First-principles data

amorphous SiO2 with 4.1 OH per nm², Si atom (in a molecule with no bond to the surface; bonded to O and 3 C) of intact adsorbed SiMe3(OEt), coverage 0.69 per nm²
functional: r2SCAN ΔSCF on r2SCAN+rVV10 geometries
remark: not checked against measurements; one small patch, and a learned potential made the glass; the surface is metastable, as it has a lower form
core-level Si 2p3/2 binding-energy shift (relative to Si bonded to O and 3 C in gaseous SiMe3(OEt)): -0.13 eV
initial-state part of the Si 2p3/2 shift (relative to Si bonded to O and 3 C in gaseous SiMe3(OEt)): 0.56 eV
final-state (screening) part of the Si 2p3/2 shift (relative to Si bonded to O and 3 C in gaseous SiMe3(OEt)): -0.69 eV